Relaxed structures from a DFT study of C on Si's site near the interface of SiO2 on 4H-SiC(11-20)

They can include metastable forms and reference structures, such as a clean host or a free molecule. Learned potentials proposed many of the starting structures, and made any amorphous part.

A periodic cell (C81H4O57Si105, charge +1, net moment 1 μB), relaxed in r2SCAN:
247
Lattice="10.6618 0 0 0 10.0772 0 0.455 0.5969 26.1351" pbc="T T T"
C 8.115 2.131 0.525
Si 2.815 0.175 0.616
C 2.837 2.097 0.59
C 6.428 9.54 0.613
Si 8.13 0.23 0.707
Si 4.584 5.208 0.723
C 4.561 7.097 0.66
C 10.061 7.24 0.737
Si 6.351 7.644 0.655
Si 1.034 2.653 0.765
Si 6.343 2.743 0.774
C 0.948 4.55 0.782
C 6.351 4.615 0.83
Si 9.935 5.372 0.778
C 1.095 9.533 0.752
Si 1.185 7.689 0.881
Si 9.034 2.746 2.129
Si 0.137 0.192 2.217
Si 5.457 0.172 2.158
Si 3.71 2.689 2.187
C 7.28 7.129 2.22
Si 3.728 7.734 2.244
Si 9.058 7.792 2.224
C 3.684 9.638 2.196
C 9.024 9.677 2.227
C 0.134 2.076 2.264
C 5.473 2.06 2.269
C 3.701 4.573 2.252
C 9.043 4.638 2.269
Si 1.928 5.184 2.286
Si 7.266 5.246 2.313
C 1.993 7.053 2.37
Si 2.813 0.189 3.745
Si 8.136 0.214 3.749
C 8.143 2.106 3.718
C 6.364 9.641 3.729
C 2.811 2.082 3.75
Si 1.028 2.697 3.792
Si 6.362 2.697 3.792
C 1.043 4.58 3.827
C 6.358 4.589 3.842
Si 4.588 5.222 3.792
Si 9.936 5.231 3.793
C 4.621 7.12 3.777
C 9.928 7.131 3.78
Si 1.049 7.739 3.817
Si 6.385 7.758 3.751
C 1.039 9.629 3.763
Si 0.142 0.185 5.301
Si 5.477 0.185 5.295
C 0.134 2.074 5.322
C 5.486 2.101 5.35
Si 3.697 2.702 5.307
Si 9.026 2.698 5.279
C 9.033 4.59 5.319
Si 7.285 5.246 5.322
C 1.934 7.119 5.349
C 7.268 7.122 5.292
Si 3.708 7.747 5.303
Si 9.037 7.76 5.301
C 3.699 9.637 5.296
C 9.022 9.642 5.294
C 3.731 4.595 5.356
Si 1.932 5.224 5.351
Si 2.798 0.183 6.837
Si 8.131 0.168 6.834
C 2.788 2.077 6.839
C 8.131 2.062 6.826
Si 9.907 5.244 6.824
C 4.585 7.124 6.845
C 9.93 7.121 6.837
Si 6.359 7.706 6.822
C 6.365 9.597 6.841
Si 1.006 2.695 6.863
Si 6.388 2.718 6.895
C 1.005 4.585 6.882
Si 4.621 5.248 6.902
Si 1.042 7.748 6.865
C 1.018 9.636 6.852
C 6.499 4.68 7.034
C 7.437 5.341 8.059
C 8.799 4.678 8.347
C 7.298 6.872 8.3
C 5.458 2.061 8.396
C 10.743 2.099 8.401
Si 3.674 2.686 8.379
Si 8.951 2.717 8.37
C 3.686 4.576 8.393
Si 1.903 5.218 8.405
C 1.918 7.113 8.399
Si 3.691 7.738 8.378
Si 9.043 7.704 8.38
C 3.681 9.622 8.377
C 8.996 9.594 8.373
Si 5.462 10.232 8.372
Si 10.771 10.259 8.388
C 2.767 2.063 9.9
C 8.104 2.057 9.918
Si 0.985 2.695 9.949
Si 6.329 2.656 9.948
C 0.973 4.584 9.918
Si 4.549 5.197 9.932
Si 9.848 5.241 9.908
C 4.587 7.081 9.891
C 9.917 7.117 9.923
Si 6.373 7.638 9.895
Si 1.029 7.738 9.934
C 1 9.63 9.926
C 6.355 9.555 9.889
Si 2.78 10.246 9.916
Si 8.117 10.228 9.914
C 6.258 4.503 10.089
Si 3.648 2.664 11.439
C 9.017 4.569 11.447
C 7.279 7.083 11.436
Si 3.697 7.702 11.432
C 3.665 9.589 11.449
C 5.425 2.029 11.486
C 10.759 2.077 11.511
Si 8.988 2.68 11.463
C 3.658 4.549 11.468
Si 1.889 5.207 11.475
Si 7.253 5.196 11.487
C 1.919 7.1 11.456
Si 9.044 7.737 11.467
C 8.997 9.619 11.454
Si 5.436 10.208 11.45
Si 10.773 10.256 11.479
C 2.721 2.023 12.919
C 4.638 7.023 12.899
C 8.07 2.038 12.993
Si 6.314 2.668 13.044
C 1.063 4.614 13.05
C 6.355 4.551 13.034
Si 4.574 5.146 13.014
Si 9.936 5.224 12.974
C 9.943 7.106 13.002
Si 1.064 7.737 13.018
Si 6.372 7.723 12.956
C 0.987 9.613 13.01
C 6.296 9.611 12.986
Si 2.755 10.221 12.995
Si 8.072 10.218 12.992
Si 1.003 2.717 13.069
Si 3.551 2.582 14.449
Si 8.959 2.72 14.448
Si 3.846 7.668 14.406
C 9.021 4.6 14.476
Si 7.272 5.287 14.512
C 7.25 7.146 14.5
C 2.063 7.196 14.535
Si 9.008 7.693 14.534
C 3.709 9.509 14.483
C 8.976 9.548 14.47
Si 10.686 10.208 14.52
C 5.34 2.025 14.574
C 10.705 2.027 14.591
C 3.709 4.486 14.598
Si 1.978 5.317 14.608
Si 5.437 10.206 14.587
H 8.484 9.925 15.375
H 2.85 2.066 15.639
O 4.75 7.246 15.736
O 0.944 5.04 15.829
O 6.191 9.45 15.836
O 3.05 9.466 15.808
O 5.458 2.68 15.881
O 6.422 4.993 15.872
Si 10 5.301 15.923
O 9.69 6.913 15.852
O 0.55 9.454 15.868
O 8.431 2.328 15.965
O 0.318 2.421 15.996
Si 4.973 4.273 16.008
Si 6.286 7.803 15.984
Si 1.773 8.394 15.974
Si 9.662 2.79 16.953
O 9.576 4.413 17.22
O 4.34 4.606 17.438
O 6.94 7.466 17.43
O 1.647 7.588 17.353
O 9.665 2.05 18.349
Si 7.164 8.109 18.921
Si 4.546 4.283 19.004
Si 1.725 7.79 18.956
O 8.608 8.859 18.968
O 5.856 9.043 19.132
O 3.303 8.044 19.207
O 3.987 2.821 19.308
O 0.626 8.919 19.347
O 6.117 4.323 19.359
O 3.729 10.436 19.63
Si 9.306 2.103 19.924
O 3.749 5.338 19.904
O 1.396 6.476 19.852
Si 4.41 9.019 19.852
Si 9.83 9.2 20.001
O 7.755 2.446 20.158
O 7.194 7.077 20.157
Si 3.298 1.74 20.26
O 1.704 1.974 20.258
O 9.675 0.65 20.476
Si 6.872 3.695 20.65
O 10.164 3.198 20.739
Si 2.464 5.704 20.808
Si 0.989 2.971 21.311
O 7.744 4.858 21.338
O 1.751 4.392 21.404
O 9.724 8.386 21.385
O 4.606 8.634 21.409
Si 7.178 6.342 21.6
O 5.797 3.25 21.749
O 3.709 1.783 21.821
O 3.018 6.609 22.039
O 5.66 6.344 22.177
Si 4.416 7.36 22.387
Si 5 2.211 22.67
O 8.111 6.997 22.75
O 1.013 2.3 22.797
Si 8.992 8.348 22.817
O 5.906 0.928 22.986
O 8.002 9.58 23.136
Si 7.199 0.667 23.916
O 8.085 2.033 23.932
O 4.425 7.899 23.91
O 4.553 2.909 24.049
O 10.141 8.282 23.966
O 10.051 3.788 24.058
Si 0.867 3.141 24.166
O 2.235 4.03 24.348
O 7.594 4.57 24.449
Si 8.652 3.313 24.742
Si 3.652 3.68 25.122
Si 3.974 8.363 25.373
Si 10.315 8.992 25.397
O 6.484 10.482 25.381
O 4.331 5.107 25.544
Si 7.78 5.809 25.507
O 7.458 7.431 25.468
O 0.983 9.966 25.525
O 3.884 10.003 25.483
O 9.164 10.127 25.528
O 0.769 2.464 25.643
O 9.389 5.667 25.683
O 2.487 7.754 25.706
H 6.022 2.894 25.754
H 1.93 5.544 26.047

A periodic cell (C81H4O57Si105, charge +1, net moment 1 μB), relaxed in r2SCAN:
247
Lattice="10.6618 0 0 0 10.0772 0 0.455 0.5969 26.1351" pbc="T T T"
C 8.094 2.109 0.525
Si 2.795 0.153 0.618
C 2.815 2.074 0.585
C 6.41 9.514 0.615
Si 8.111 0.208 0.71
Si 4.56 5.185 0.716
C 4.542 7.073 0.662
C 10.041 7.217 0.743
Si 6.333 7.619 0.661
Si 1.01 2.629 0.763
Si 6.321 2.717 0.764
C 0.922 4.526 0.781
C 6.325 4.59 0.814
Si 9.911 5.349 0.783
C 1.077 9.51 0.757
Si 1.166 7.666 0.886
Si 9.01 2.725 2.132
Si 5.438 0.142 2.16
Si 0.116 0.169 2.221
Si 3.686 2.663 2.181
C 3.672 4.547 2.241
C 7.261 7.101 2.227
Si 3.71 7.708 2.248
Si 9.038 7.768 2.23
C 3.666 9.611 2.198
C 9.004 9.655 2.232
C 5.451 2.03 2.258
C 0.109 2.053 2.262
C 9.015 4.616 2.274
Si 1.899 5.16 2.286
Si 7.239 5.218 2.3
C 1.973 7.03 2.375
Si 2.793 0.162 3.746
C 2.781 2.054 3.741
C 8.123 2.084 3.725
C 6.35 9.604 3.731
Si 8.119 0.191 3.757
Si 0.999 2.677 3.791
Si 6.338 2.667 3.78
C 1.001 4.559 3.821
C 6.328 4.56 3.809
Si 4.557 5.194 3.78
Si 9.9 5.212 3.806
C 4.602 7.093 3.781
C 9.907 7.113 3.788
Si 1.029 7.719 3.822
Si 6.37 7.723 3.765
C 1.019 9.607 3.768
Si 5.459 0.13 5.293
Si 0.126 0.171 5.307
C 5.447 2.029 5.315
C 0.116 2.06 5.329
Si 3.667 2.672 5.291
Si 9.005 2.687 5.293
C 3.653 4.566 5.316
C 9.005 4.575 5.342
Si 1.875 5.205 5.345
Si 7.246 5.205 5.32
C 7.256 7.09 5.319
Si 3.694 7.719 5.309
Si 9.02 7.741 5.312
C 3.678 9.605 5.301
C 9.006 9.627 5.304
C 1.914 7.099 5.355
C 6.263 4.515 6.73
Si 2.789 0.174 6.839
Si 8.124 0.157 6.847
C 2.776 2.07 6.84
C 8.112 2.062 6.845
Si 6.337 2.661 6.848
Si 0.992 2.694 6.866
C 0.968 4.585 6.899
Si 4.545 5.205 6.851
Si 9.845 5.244 6.878
C 4.581 7.09 6.855
C 9.911 7.122 6.853
Si 6.367 7.646 6.864
Si 1.028 7.739 6.871
C 1.009 9.628 6.858
C 6.362 9.559 6.862
C 5.459 2.063 8.392
C 10.746 2.101 8.412
Si 3.675 2.689 8.373
Si 8.954 2.719 8.4
C 3.686 4.579 8.389
C 8.802 4.679 8.434
Si 1.904 5.22 8.405
C 1.919 7.115 8.403
Si 3.692 7.741 8.377
Si 9.043 7.704 8.397
C 3.682 9.624 8.379
C 8.997 9.595 8.39
Si 5.463 10.235 8.383
Si 10.773 10.26 8.395
C 7.297 6.872 8.461
C 7.434 5.336 8.71
C 6.503 4.68 9.76
C 2.782 2.074 9.9
C 8.125 2.062 9.937
Si 6.383 2.721 9.897
C 1.014 4.589 9.935
Si 4.627 5.246 9.878
C 4.592 7.122 9.9
C 9.939 7.12 9.939
Si 6.367 7.706 9.935
Si 1.046 7.752 9.939
C 1.012 9.643 9.934
C 6.361 9.598 9.91
Si 8.127 10.243 9.928
Si 2.792 10.26 9.919
Si 1.004 2.7 9.953
Si 9.914 5.244 9.961
C 5.47 2.108 11.448
Si 3.682 2.7 11.422
C 3.741 4.585 11.425
Si 3.713 7.737 11.438
Si 5.458 10.27 11.447
C 10.781 2.096 11.519
Si 9.013 2.697 11.476
C 9.049 4.59 11.467
Si 1.95 5.232 11.468
Si 7.299 5.245 11.472
C 1.942 7.125 11.463
C 7.295 7.123 11.461
Si 9.064 7.761 11.477
C 3.689 9.628 11.454
C 9.016 9.64 11.465
Si 10.792 10.275 11.486
C 2.755 2.058 12.906
C 4.659 7.058 12.903
C 8.096 2.066 13.002
Si 6.345 2.705 13.031
C 1.108 4.64 13.043
C 6.39 4.589 12.986
Si 4.61 5.182 12.997
Si 9.976 5.25 12.986
C 9.967 7.132 13.011
Si 1.088 7.764 13.023
Si 6.39 7.765 12.97
C 1.011 9.639 13.016
C 6.313 9.656 12.988
Si 8.093 10.247 13.002
Si 2.778 10.255 12.996
Si 1.036 2.743 13.069
Si 3.581 2.614 14.438
Si 3.867 7.7 14.41
Si 8.988 2.749 14.453
C 9.052 4.629 14.48
Si 7.305 5.323 14.489
C 2.086 7.225 14.539
C 7.273 7.182 14.507
Si 9.033 7.722 14.544
C 3.73 9.542 14.488
C 9 9.578 14.479
Si 10.711 10.237 14.525
C 5.368 2.059 14.561
C 10.736 2.057 14.595
C 3.742 4.516 14.582
Si 2.01 5.346 14.605
Si 5.458 10.241 14.59
H 8.511 9.954 15.386
H 2.874 2.098 15.626
O 4.77 7.275 15.738
O 6.447 5.009 15.836
O 0.972 5.064 15.822
O 3.072 9.493 15.815
O 6.212 9.481 15.838
O 5.473 2.704 15.878
Si 10.028 5.328 15.929
O 9.714 6.939 15.861
O 0.572 9.481 15.873
O 0.345 2.445 16.003
O 8.457 2.357 15.968
Si 4.997 4.298 15.996
Si 6.305 7.834 15.988
Si 1.795 8.421 15.979
Si 9.688 2.814 16.959
O 9.61 4.437 17.226
O 4.369 4.63 17.429
O 6.951 7.485 17.433
O 1.665 7.608 17.353
O 9.678 2.067 18.351
Si 7.171 8.116 18.93
Si 4.554 4.279 18.993
Si 1.734 7.787 18.96
O 8.614 8.866 18.977
O 5.862 9.047 19.148
O 3.312 8.032 19.222
O 3.982 2.816 19.275
O 6.122 4.306 19.357
O 0.634 8.912 19.358
O 3.724 10.431 19.615
O 1.401 6.461 19.836
Si 9.314 2.105 19.925
O 3.756 5.325 19.902
Si 4.412 9.02 19.861
Si 9.838 9.201 20.009
Si 3.296 1.741 20.238
O 1.702 1.979 20.244
O 7.761 2.435 20.161
O 7.201 7.07 20.154
O 9.692 0.654 20.474
O 10.167 3.204 20.741
Si 6.874 3.682 20.652
Si 2.468 5.696 20.8
Si 0.993 2.969 21.308
O 7.74 4.849 21.337
O 1.758 4.386 21.404
O 9.723 8.388 21.392
O 4.601 8.643 21.42
Si 7.176 6.334 21.596
O 3.708 1.782 21.798
O 5.801 3.235 21.752
O 3.015 6.609 22.027
O 5.656 6.345 22.167
Si 4.411 7.359 22.385
Si 4.991 2.199 22.665
O 8.109 6.984 22.747
O 1.01 2.288 22.79
Si 8.985 8.338 22.82
O 5.889 0.911 22.987
O 7.986 9.564 23.137
Si 7.181 0.648 23.919
O 8.068 2.012 23.933
O 4.413 7.881 23.914
O 4.53 2.891 24.04
O 10.129 8.265 23.971
O 10.033 3.764 24.051
Si 0.85 3.121 24.162
O 2.213 4.014 24.348
O 7.581 4.55 24.437
Si 8.635 3.293 24.74
Si 3.631 3.66 25.118
Si 3.957 8.342 25.377
Si 10.298 8.971 25.404
O 6.467 10.46 25.384
O 4.308 5.088 25.535
Si 7.759 5.787 25.5
O 7.442 7.411 25.471
O 0.967 9.943 25.53
O 3.866 9.982 25.484
O 9.148 10.107 25.531
O 0.75 2.441 25.638
H 6.002 2.87 25.74
O 9.367 5.641 25.686
O 2.47 7.732 25.709
H 1.903 5.521 26.045

A periodic cell (C81H4O57Si105, charge +2), relaxed in r2SCAN:
247
Lattice="10.6618 0 0 0 10.0772 0 0.455 0.5969 26.1351" pbc="T T T"
C 8.095 2.124 0.533
Si 2.802 0.174 0.618
C 2.82 2.093 0.592
C 6.408 9.531 0.616
Si 8.117 0.226 0.717
Si 4.563 5.201 0.728
C 4.542 7.09 0.668
C 10.041 7.231 0.75
Si 6.335 7.63 0.667
Si 1.014 2.645 0.766
Si 6.323 2.736 0.779
C 0.926 4.542 0.791
C 6.329 4.606 0.841
Si 9.911 5.361 0.79
C 1.076 9.526 0.755
Si 1.166 7.672 0.893
Si 9.013 2.737 2.141
Si 0.118 0.181 2.234
Si 5.443 0.165 2.17
Si 3.69 2.681 2.19
C 7.262 7.118 2.234
Si 9.038 7.779 2.241
C 3.666 9.628 2.2
C 9.007 9.668 2.239
C 0.114 2.065 2.268
C 5.455 2.051 2.276
C 3.679 4.564 2.259
C 9.021 4.628 2.283
Si 1.905 5.173 2.295
Si 7.24 5.233 2.332
Si 3.715 7.724 2.253
C 1.978 7.045 2.381
C 8.125 2.095 3.729
C 6.348 9.626 3.737
Si 2.801 0.179 3.756
Si 8.119 0.204 3.766
C 2.792 2.07 3.754
Si 1.01 2.688 3.799
Si 6.345 2.693 3.801
C 1.018 4.569 3.837
Si 4.57 5.211 3.799
Si 9.908 5.221 3.813
C 4.604 7.109 3.785
C 9.912 7.121 3.79
Si 1.033 7.727 3.832
Si 6.372 7.741 3.775
C 1.025 9.617 3.77
C 6.341 4.581 3.865
Si 0.126 0.177 5.313
Si 5.465 0.17 5.309
C 0.118 2.063 5.33
Si 3.683 2.693 5.306
Si 9.009 2.696 5.294
C 9.012 4.579 5.338
C 7.254 7.109 5.314
Si 3.697 7.732 5.317
Si 9.02 7.743 5.321
C 3.686 9.623 5.304
C 9.009 9.63 5.303
C 5.467 2.081 5.351
C 3.702 4.581 5.355
Si 1.908 5.213 5.36
Si 7.252 5.224 5.386
C 1.919 7.106 5.359
Si 2.788 0.175 6.842
Si 8.118 0.164 6.849
C 2.778 2.068 6.841
C 8.117 2.057 6.843
Si 0.999 2.695 6.865
Si 6.365 2.722 6.889
C 0.982 4.58 6.895
Si 4.609 5.221 6.894
Si 9.856 5.223 6.872
C 4.58 7.105 6.851
C 9.91 7.109 6.852
Si 1.022 7.734 6.874
Si 6.365 7.678 6.862
C 1.01 9.623 6.856
C 6.357 9.583 6.852
C 6.449 4.646 7.04
C 5.45 2.054 8.394
C 10.748 2.084 8.408
Si 3.673 2.689 8.369
Si 8.966 2.724 8.379
C 3.676 4.574 8.392
C 8.818 4.644 8.393
Si 1.902 5.216 8.4
C 7.247 5.204 8.384
C 7.251 6.9 8.38
C 1.917 7.108 8.402
Si 3.691 7.733 8.378
Si 9.005 7.678 8.389
C 3.68 9.618 8.379
C 8.992 9.584 8.382
Si 5.459 10.235 8.378
Si 10.764 10.249 8.392
C 6.453 4.641 9.761
C 2.771 2.063 9.897
C 8.114 2.055 9.925
Si 0.996 2.699 9.938
Si 6.365 2.723 9.886
C 0.993 4.582 9.926
Si 4.618 5.218 9.877
Si 9.866 5.223 9.904
C 4.59 7.1 9.897
C 9.923 7.107 9.925
Si 1.029 7.735 9.93
Si 6.376 7.674 9.896
C 1.007 9.628 9.929
C 6.356 9.582 9.9
Si 2.784 10.248 9.914
Si 8.119 10.235 9.916
C 5.452 2.079 11.446
Si 3.67 2.69 11.406
C 3.718 4.569 11.428
Si 7.278 5.219 11.396
C 7.29 7.104 11.439
Si 3.709 7.717 11.425
Si 5.453 10.244 11.434
C 10.77 2.083 11.515
Si 9.001 2.696 11.452
C 9.037 4.577 11.454
Si 1.931 5.22 11.452
C 1.934 7.111 11.456
Si 9.057 7.74 11.46
C 3.684 9.609 11.451
C 9.011 9.626 11.455
Si 10.784 10.262 11.476
C 2.747 2.04 12.904
C 4.655 7.045 12.9
Si 6.396 7.735 12.949
C 8.08 2.044 13.003
Si 6.336 2.7 12.983
C 1.098 4.629 13.036
C 6.382 4.571 12.966
Si 4.606 5.167 12.98
Si 9.962 5.238 12.964
C 9.963 7.12 13.002
Si 1.083 7.75 13.011
C 1.007 9.627 13.009
C 6.314 9.63 12.978
Si 2.775 10.238 12.984
Si 8.095 10.226 12.991
Si 1.019 2.738 13.054
Si 3.55 2.618 14.425
Si 8.979 2.741 14.448
Si 3.879 7.672 14.413
C 9.05 4.616 14.467
Si 7.306 5.3 14.463
C 2.09 7.224 14.535
C 7.27 7.158 14.498
Si 9.033 7.703 14.533
C 3.722 9.539 14.497
C 8.995 9.563 14.473
Si 10.711 10.221 14.518
C 5.361 2.026 14.597
C 10.73 2.042 14.589
C 3.738 4.502 14.578
Si 2.001 5.337 14.593
Si 5.492 10.199 14.583
H 8.513 9.942 15.382
H 2.882 2.089 15.631
O 4.773 7.253 15.743
O 5.509 2.682 15.841
O 6.45 4.971 15.817
O 0.971 5.06 15.815
O 6.221 9.448 15.84
O 3.075 9.497 15.799
Si 10.024 5.317 15.921
O 9.716 6.928 15.851
O 0.577 9.48 15.869
O 8.457 2.343 15.962
O 0.34 2.435 15.984
Si 4.988 4.301 15.988
Si 6.317 7.799 15.994
Si 1.792 8.416 15.983
Si 9.685 2.804 16.957
O 9.607 4.426 17.215
O 4.37 4.592 17.422
O 6.962 7.45 17.434
O 1.673 7.607 17.354
O 9.684 2.056 18.345
Si 7.175 8.096 18.934
Si 4.552 4.281 19.004
Si 1.731 7.793 18.967
O 8.613 8.852 18.973
O 5.862 9.024 19.127
O 3.303 8.056 19.222
O 3.955 2.834 19.295
O 0.625 8.915 19.35
O 6.121 4.304 19.357
O 3.768 10.448 19.627
O 1.401 6.467 19.84
Si 9.317 2.104 19.923
O 3.763 5.357 19.88
Si 4.423 9.02 19.863
Si 9.832 9.198 20.009
O 7.765 2.442 20.15
O 7.201 7.062 20.165
Si 3.296 1.739 20.257
O 1.698 1.946 20.259
O 9.681 0.65 20.472
O 10.174 3.203 20.732
Si 6.877 3.683 20.653
Si 2.475 5.699 20.795
Si 0.997 2.963 21.305
O 7.743 4.846 21.345
O 1.781 4.373 21.381
O 9.721 8.39 21.395
O 4.617 8.633 21.418
Si 7.179 6.33 21.61
O 5.802 3.233 21.749
O 3.701 1.791 21.819
O 3.021 6.604 22.029
O 5.661 6.338 22.186
Si 4.416 7.355 22.39
Si 4.991 2.208 22.674
O 1.005 2.304 22.796
O 8.113 6.986 22.758
Si 8.985 8.342 22.824
O 5.886 0.918 22.998
O 7.988 9.569 23.15
Si 7.182 0.659 23.92
O 8.068 2.023 23.942
O 4.41 7.889 23.916
O 4.54 2.91 24.049
O 10.133 8.276 23.976
O 10.031 3.782 24.06
Si 0.85 3.14 24.165
O 2.215 4.031 24.354
O 7.574 4.562 24.457
Si 8.634 3.307 24.744
Si 3.635 3.679 25.12
Si 3.956 8.356 25.377
Si 10.294 8.976 25.409
O 6.472 10.48 25.394
O 4.312 5.104 25.548
Si 7.759 5.799 25.515
O 7.442 7.423 25.48
O 0.963 9.965 25.547
O 3.865 9.996 25.487
O 9.154 10.122 25.541
O 0.752 2.458 25.642
O 9.368 5.656 25.695
O 2.466 7.752 25.713
H 6.006 2.884 25.757
H 1.904 5.537 26.054

A periodic cell (C81H4O57Si105, charge +1, net moment 1 μB), relaxed in HSE06:
247
Lattice="10.6618 0 0 0 10.0772 0 0.455 0.5969 26.1351" pbc="T T T"
Si 2.8 0.151 0.634
C 2.829 2.075 0.605
C 8.104 2.113 0.555
C 6.414 9.52 0.628
Si 8.116 0.209 0.733
C 4.549 7.075 0.677
Si 6.34 7.619 0.684
Si 1.027 2.634 0.781
Si 6.332 2.726 0.798
C 0.938 4.53 0.81
Si 4.575 5.188 0.755
Si 9.925 5.353 0.814
C 10.05 7.22 0.76
C 1.078 9.512 0.764
C 6.34 4.594 0.875
Si 1.175 7.669 0.905
Si 5.447 0.147 2.171
Si 0.125 0.17 2.232
Si 3.698 2.666 2.2
Si 9.022 2.726 2.15
C 7.271 7.108 2.247
Si 9.047 7.771 2.247
C 3.673 9.616 2.211
C 9.014 9.656 2.248
C 5.46 2.036 2.286
C 0.12 2.054 2.276
C 3.689 4.55 2.277
C 9.031 4.618 2.299
Si 1.917 5.161 2.311
Si 3.718 7.712 2.26
Si 7.255 5.226 2.359
C 1.984 7.031 2.391
C 8.129 2.085 3.734
C 6.353 9.617 3.74
Si 2.798 0.166 3.754
Si 8.124 0.192 3.765
C 2.794 2.059 3.758
Si 1.013 2.677 3.802
Si 6.351 2.685 3.8
C 1.028 4.559 3.846
Si 4.578 5.2 3.814
Si 9.921 5.213 3.819
C 4.611 7.098 3.79
C 9.917 7.112 3.799
Si 1.036 7.719 3.832
Si 6.377 7.729 3.776
C 1.026 9.607 3.774
C 6.35 4.573 3.89
Si 0.13 0.165 5.308
Si 5.456 0.173 5.285
C 0.121 2.054 5.332
C 5.459 2.079 5.337
Si 3.676 2.686 5.305
Si 9.016 2.684 5.287
C 9.02 4.571 5.335
C 7.254 7.099 5.326
Si 3.698 7.72 5.312
Si 9.024 7.732 5.321
C 3.686 9.613 5.301
C 9.011 9.62 5.306
C 3.709 4.574 5.368
Si 1.907 5.206 5.369
Si 7.271 5.208 5.403
C 1.922 7.098 5.361
Si 2.789 0.165 6.835
Si 8.125 0.16 6.835
C 2.778 2.061 6.837
C 8.12 2.054 6.835
C 4.59 7.095 6.848
Si 6.345 7.74 6.822
C 6.343 9.63 6.827
Si 6.354 2.647 6.877
Si 1 2.689 6.862
C 0.97 4.575 6.897
Si 4.605 5.206 6.912
Si 9.84 5.21 6.868
C 9.909 7.1 6.86
Si 1.027 7.725 6.872
C 1.012 9.616 6.854
C 6.474 4.607 7.084
C 5.442 2.052 8.391
C 10.765 2.085 8.404
Si 3.659 2.679 8.371
Si 8.979 2.651 8.382
C 3.664 4.567 8.388
C 8.765 4.609 8.39
C 7.238 4.768 8.396
Si 1.889 5.209 8.402
C 1.919 7.101 8.398
C 7.251 7.314 8.374
Si 3.693 7.723 8.373
Si 9.048 7.742 8.384
C 3.676 9.61 8.374
C 9.015 9.633 8.378
Si 5.448 10.233 8.373
Si 10.787 10.256 8.387
C 6.478 4.604 9.708
C 2.771 2.058 9.893
C 8.114 2.053 9.923
Si 6.348 2.647 9.91
Si 0.996 2.692 9.948
C 0.979 4.578 9.916
Si 4.61 5.204 9.862
Si 9.848 5.21 9.912
C 4.597 7.092 9.889
C 9.917 7.1 9.909
Si 1.031 7.728 9.926
Si 6.353 7.739 9.928
C 1.004 9.623 9.923
C 6.338 9.631 9.914
Si 2.782 10.241 9.912
Si 8.12 10.234 9.918
Si 3.66 2.685 11.415
C 3.719 4.565 11.409
C 9.036 4.572 11.448
Si 1.925 5.215 11.445
Si 7.285 5.209 11.39
C 1.93 7.106 11.445
C 7.28 7.101 11.421
Si 3.703 7.711 11.42
C 3.676 9.605 11.441
C 9.004 9.619 11.445
Si 5.435 10.259 11.447
C 5.442 2.087 11.457
C 10.767 2.078 11.503
Si 9.002 2.684 11.463
Si 9.051 7.735 11.45
Si 10.78 10.257 11.469
C 2.735 2.037 12.89
C 6.38 4.576 12.934
C 4.649 7.038 12.882
Si 6.381 7.739 12.939
C 8.081 2.047 12.981
Si 6.332 2.695 13.018
C 1.094 4.623 13.02
Si 4.599 5.162 12.972
Si 9.962 5.233 12.954
C 9.957 7.114 12.982
Si 1.077 7.746 13.003
C 0.998 9.621 12.995
C 6.301 9.634 12.967
Si 2.764 10.234 12.979
Si 8.081 10.227 12.979
Si 1.018 2.725 13.052
Si 3.57 2.598 14.414
Si 8.979 2.734 14.429
C 9.039 4.613 14.446
Si 7.292 5.307 14.438
Si 3.861 7.686 14.385
C 5.358 2.047 14.542
C 2.079 7.21 14.517
C 7.263 7.165 14.476
Si 9.023 7.704 14.509
C 3.713 9.528 14.473
C 8.988 9.56 14.452
Si 10.697 10.221 14.499
C 10.724 2.043 14.579
C 3.73 4.499 14.556
Si 1.999 5.331 14.575
Si 5.444 10.225 14.563
H 8.496 9.932 15.358
H 2.87 2.085 15.607
O 4.765 7.268 15.711
O 5.455 2.683 15.844
O 6.431 4.987 15.781
O 0.959 5.056 15.788
O 9.703 6.924 15.823
O 0.563 9.465 15.841
O 3.06 9.479 15.778
O 6.205 9.468 15.805
O 8.457 2.347 15.947
Si 10.017 5.317 15.889
O 0.333 2.439 15.963
Si 4.989 4.277 15.966
Si 6.298 7.825 15.96
Si 1.786 8.411 15.954
Si 9.688 2.815 16.928
O 9.603 4.434 17.188
O 1.663 7.622 17.342
O 4.382 4.607 17.405
O 6.94 7.495 17.411
O 9.694 2.09 18.329
Si 1.709 7.81 18.947
Si 7.153 8.117 18.912
Si 4.543 4.295 18.979
O 8.588 8.874 18.977
O 5.838 9.033 19.137
O 3.275 8.078 19.231
O 3.967 2.843 19.288
O 0.597 8.921 19.334
O 6.101 4.33 19.37
O 3.752 10.466 19.628
O 1.384 6.487 19.828
Si 9.32 2.134 19.899
O 3.731 5.358 19.851
Si 4.398 9.037 19.864
Si 9.814 9.221 19.999
O 7.773 2.484 20.125
O 7.191 7.073 20.133
Si 3.307 1.763 20.259
O 1.713 1.982 20.275
O 9.67 0.677 20.442
Si 6.876 3.708 20.648
O 10.178 3.215 20.729
Si 2.461 5.721 20.775
Si 0.997 2.992 21.311
O 7.734 4.878 21.336
O 1.76 4.409 21.383
O 9.722 8.438 21.4
O 4.587 8.661 21.422
Si 7.172 6.363 21.585
O 3.73 1.809 21.814
O 5.833 3.237 21.763
O 3.018 6.618 22.007
O 5.656 6.377 22.163
Si 4.402 7.376 22.384
Si 5.01 2.221 22.683
O 8.105 7.022 22.726
O 1.014 2.336 22.802
Si 8.986 8.367 22.826
O 5.9 0.936 23.026
O 7.992 9.588 23.165
O 4.39 7.882 23.918
Si 7.192 0.668 23.952
O 8.08 2.026 23.977
O 10.126 8.28 23.983
O 4.543 2.923 24.052
O 10.04 3.776 24.091
Si 0.861 3.146 24.185
O 2.225 4.031 24.382
O 7.587 4.555 24.495
Si 8.647 3.303 24.785
Si 3.645 3.67 25.143
Si 3.958 8.341 25.389
Si 10.302 8.974 25.42
O 6.483 10.47 25.415
O 7.448 7.401 25.504
O 3.872 9.977 25.506
O 4.325 5.088 25.578
Si 7.772 5.785 25.557
O 0.968 9.945 25.558
O 9.152 10.107 25.558
O 0.769 2.452 25.653
O 9.378 5.639 25.724
O 2.473 7.735 25.73
H 6.009 2.888 25.773
H 1.915 5.529 26.074
